Compound, System, Method, Remark, "Transition-state energy relative to that on the clean surface, both referenced to the gas phase [eV]"
reaction MoO2(acac)2* → MoO(acac)2* + O* on Mo(110) precovered with 3.4 C2H5 per nm², "1.75 nm² cell, acac: acetylacetonate", r2SCAN+rVV10//rev-vdW-DF2, the same calculation in rev-vdW-DF2 missed its lab check on clean surfaces' barriers; it binds differently on the clean surface, 1.46
reaction Ru(Me-amd)2(CO)2* → Ru(Me-amd)2(CO)* + CO* on Ru(0001) precovered with 12.6 Si per nm², "1.59 nm² cell, Me-amd: N,N'-dimethylacetamidinate", RPBE//rev-vdW-DF2, the layer has a lower arrangement that the search missed; the surface itself rearranges; the layer rearranges into a lower form than its reference; the search may have missed a lower arrangement of the layer; DFT didn't follow the whole path; it binds differently on the clean surface, 1.79